Simulation summary

We ran r2SCAN on the (001) facet of B1 Nb1 Ta1 [Cmcm, no. 63] (B1 Nb1 Ta1-terminated, with B1 Nb1 Ta1 beneath) and found that its E_surf is 3.10 J/m^2.
When a Cl_O center in Bi1 I1 O4 [Pca2₁, no. 29] (site 4a at 0.15 0.7 0.23, in equilibrium with the phases into which the crystal would decompose) is calculated with r2SCAN+rVV10 with HSE06 band edges, the defect formation energy with EF halfway between the VBM and CBM is 2.31 eV.